Computed values

Formula; Symmetry; Case; Functional; Result
L10 NiFe; P4/mmm; (110) surface, 8.7 Å film; GGA-PBEsol; "mean nearest-neighbour distance 2.439 angstrom; film thickness (nucleus to nucleus) 6.966 angstrom; min. internuclear distance 2.422 angstrom"
Bi4Ni3; C2/m; (001) surface, 5.4 Å film; GGA-PBEsol; "mean nearest-neighbour distance 2.618 angstrom; film thickness (nucleus to nucleus) 3.517 angstrom; min. internuclear distance 2.527 angstrom"
BiSbSe2Te; P2/m; sheet, 2 layers; PBE+D3(BJ); "mean nearest-neighbour distance 2.885 angstrom; thickness excluding van der Waals radii 16.91 angstrom; average interlayer spacing 9.648 angstrom"
SnS2; Fd-3m; (001) surface, 7.8 Å film; GGA-PBEsol; "mean nearest-neighbour distance 2.516 angstrom; film thickness (nucleus to nucleus) 5.647 angstrom; min. internuclear distance 2.466 angstrom"
orthorhombic Bi2Se3; Pnma; (100) surface, 17.5 Å film; GGA-PBE; "mean nearest-neighbour distance 2.781 angstrom; film thickness (nucleus to nucleus) 18.32 angstrom; min. internuclear distance 2.690 angstrom"
ThCr2Si2-type Ni2BaAs2; -; (100) surface, 6.2 Å film; GGA-PBE; "mean nearest-neighbour distance 2.526 angstrom; film thickness (nucleus to nucleus) 4.647 angstrom; min. internuclear distance 2.274 angstrom"
BiCaS2F; P4/nmm; sheet, 1 layer; PBE+D3(BJ); "mean nearest-neighbour distance 2.505 angstrom; thickness excluding van der Waals radii 10.83 angstrom; a-axis lattice constant 3.917 angstrom"
TaNbN2; Imm2; (010) surface, 8.6 Å film; DFT-LDA; "mean nearest-neighbour distance 2.094 angstrom; film thickness (nucleus to nucleus) 7.022 angstrom; min. internuclear distance 1.964 angstrom"
GeC; P-6m2; sheet, 1 layer; rev-vdW-DF2; "mean nearest-neighbour distance 1.865 angstrom; thickness excluding van der Waals radii 0.000 angstrom; a-axis lattice constant 3.231 angstrom"
monoclinic NbTe2; C2/m; (010) surface, 3.6 Å film; GGA-PBE; "mean nearest-neighbour distance 2.690 angstrom; film thickness (nucleus to nucleus) 2.956 angstrom; min. internuclear distance 2.690 angstrom"
Ti3CN2; Immm; (001) surface, 4.5 Å film; GGA-PBEsol; "mean nearest-neighbour distance 2.065 angstrom; film thickness (nucleus to nucleus) 2.943 angstrom; min. internuclear distance 2.032 angstrom"
RuLi2Sb2; Cmcm; (010) surface, 7.0 Å film; GGA-PBEsol; "mean nearest-neighbour distance 2.719 angstrom; film thickness (nucleus to nucleus) 4.820 angstrom; min. internuclear distance 2.491 angstrom"
TiNbRu2; P4/mmm; (110) surface, 4.3 Å film; GGA-PBEsol; "mean nearest-neighbour distance 2.541 angstrom; film thickness (nucleus to nucleus) 2.220 angstrom; min. internuclear distance 2.531 angstrom"
HfSiO4; P6_3mc; (10-10) surface, 5.1 Å film; GGA-PBE; "mean nearest-neighbour distance 1.710 angstrom; film thickness (nucleus to nucleus) 2.502 angstrom; min. internuclear distance 1.641 angstrom"
AlKF4; I-4m2; (100) surface, 7.3 Å film; GGA-PBE; "mean nearest-neighbour distance 1.865 angstrom; film thickness (nucleus to nucleus) 6.661 angstrom; min. internuclear distance 1.676 angstrom"
SnMn3; P6_3/mmc; (0001) surface, 8.5 Å film; GGA-PBEsol; "mean nearest-neighbour distance 2.516 angstrom; film thickness (nucleus to nucleus) 6.923 angstrom; min. internuclear distance 2.422 angstrom"